First-principles data

bare copper(111), reaction [C4H9S]* + SiH3(NSi2H6) → NSi2H6* + [C4H9S]SiH3 at a full inhibitor layer of butanethiol (bound by BuSH → C4H9S* + ½ H2; 6.1 per nm²), less one molecule per cell,, 1.48 nm² surface unit cell, gas-phase pressure of 10 Pa by transition-state theory on optB88-vdW//r2SCAN+rVV10 (remark: not checked against measurements; an unconfirmed saddle; other bonds change too; with estimated vibrations) -> log10 of the rate constant of the reaction from the adsorbed state in s⁻¹ (250 °C) -15.0
bare TiN(100) slab, reaction [C11H19O2]* + Ru(tmm)(CO)3 → [C11H19O2]Ru(tmm)(CO)2* + CO (Ru(tmm)(CO)3 = tricarbonyl(trimethylenemethane)ruthenium) at a full inhibitor layer of 2,2,6,6-tetramethyl-3,5-heptanedione (enol) (bound by Hthd → C11H19O2* + ½ H2; 1.7 per nm²), 1.78 nm² surface unit cell, gas-phase pressure of 10 Pa by transition-state theory on rev-vdW-DF2//r2SCAN+rVV10 (remark: not checked against measurements; from a constrained structure, not a true saddle; with estimated vibrations) -> log10 of the rate constant of the reaction from the adsorbed state in s⁻¹ (250 °C) -31.9